t-KNbO₃(001) (space group P4mm) between Ir-terminated IrAl(001) electrodes in short circuit (16 cation planes thick, ending in NbO2 below and KO above, CsCl-type IrAl strained to fit the film, abrupt single-domain model, polarized toward the top interface, reached by spontaneous reversal from the opposite polarity) was studied in RPBE on r2SCAN+rVV10 geometries (remark: the same calculation in HSE06 missed its lab check; the electrode is strained by up to 6.1%; sensitive to the k-mesh; carriers spilled into the film in r2SCAN+rVV10, so barriers and fields reflect a pinned band edge, not the interface), where its electron injection barrier at the electrode from which the polarization points away equals 0.05 eV, its conduction-band offset from the electrode Fermi level (P toward the interface) equals -0.30 eV, its hole barrier Φh at the interface with negative bound polarization charge equals 1.59 eV and its hole injection barrier at the electrode to which the polarization points equals 1.95 eV. Within HSE06 on r2SCAN geometries, a Ga atom (bonded to 4 O; 3.26 Å from the defect) at an O vacancy with one H 2.8 Å away (charge -1; as H on metal; the missing O was bonded to 3 In; the metals nearest to the vacant site are In at 1.9 Å, In at 2.0 Å, In at 2.5 Å, In at 3.1 Å and In at 3.2 Å) in amorphous mixed oxide of indium, gallium and zinc in the atomic proportions 4:2:3 (remark: such values missed their lab check; a learned potential made the glass; metals trap two of the electrons, and in HSE06 such forms are almost never as stable as charge +1) is found to have a quadrupole interaction constant C_Q of the ⁷¹Ga nucleus of 9.4 MHz. Within PBEsol on r2SCAN geometries, an extra Au atom in amorphous Cu50Zr50 (relaxed from the largest voids, mean over sites) (remark: not checked against measurements; a learned potential made the glass) is found to have a dissolution energy relative to bulk Au of -0.68 eV. Within DD-PBE0 on HSE06 geometries, an Y atom occupying an Al lattice site complexed with a Ga atom occupying an Al lattice site in alpha-Al₂O₃ (charge +1, spin 1/2, about C1 symmetry, nucleus: O with 3 Al at 1.87 to 2.00 Å, with the most spin) is found to have an isotropic hyperfine parameter a for ¹⁷O of -51.8 MHz, an A_dip(¹⁷O) (A∥ = A_iso + 2A_dip) of -116 MHz, a nuclear quadrupole coupling constant of ¹⁷O of -12.5 MHz and a N↑ − N↓ in the atom's Voronoi cell of 0.731 electrons. Within LDA, polar orthorhombic (Pca21) ZrO2 with Zn on 3.12% of the cation sites and compensating vacancies on 1.56% of the O sites ((001) film at +2% biaxial strain, one quasi-random Zr31ZnO63 cell, uniform polarization reversal with the polar and spacer layers swapping roles) (remark: the same calculation in r2SCAN+rVV10 missed its lab check; real films switch at far lower fields) is found to have an Ec,int from the path's maximum slope, forward direction of 35.1 MV/cm and an Ec,int from the path's maximum slope, backward direction of 34.7 MV/cm. An O atom (bonded to 2 Al at 1.71 to 1.72 Å with an angle of 167°; 3.3 Å from the defect's centre; 4.7 Å into the amorphous Al2O3 from the interface) at an O vacancy with added 2 H (charge +4; 2.0 Å into the amorphous Al2O3 from the interface) in a stack of bilayer of a-Al₂O₃ on top of a-SiO₂ was studied in HSE06 (remark: one small model of the interface; includes a wider rearrangement of the stack; an unsure alignment; atoms move off their sites; the passivant doesn't stay bonded at the defect), where its oxygen partial atomic charge (IAO scheme, ground state) equals -0.92 e. F diffusion along the coincidence interface of Rh(111) with β-Si3N4(0001) (matched at 25:3 surface cells, rotated by 30°, Si3N4 strained by 2% and 2%) was studied in RPBE (remark: the same calculation in r2SCAN missed its lab check; an idealized interface), where its substitutional fluorine energy relative to the most stable fluorine state there equals 0.08 eV and its energy of substitutional F paired with an Rh-site vacancy, relative to the lowest-energy F state there equals 0.00 eV. Within r2SCAN+rVV10, a shorted capacitor of tetragonal (P4mm) PbZr0.5Ti0.5O3 (001) between Ru(0001) electrodes (11 cation planes thick, ending in PbO, ordered alloy, hcp Ru strained to fit the film, single domain, planes counted from the interface that the polarization points away from) (remark: not checked against measurements; an interface reacted) is found to have a plane-resolved DOS at E = EF in cation plane no. 1 of 0.14 per eV per cation, a plane-resolved DOS at E = EF in cation plane no. 2 of 0.026 per eV per cation, a plane-resolved DOS at E = EF in cation plane no. 3 of 0.0043 per eV per cation, a plane-resolved DOS at E = EF in cation plane no. 4 of 0.00070 per eV per cation, a plane-resolved DOS at E = EF in cation plane no. 5 of 0.00022 per eV per cation and a plane-resolved DOS at E = EF in cation plane no. 6 of 4.6e-05 per eV per cation.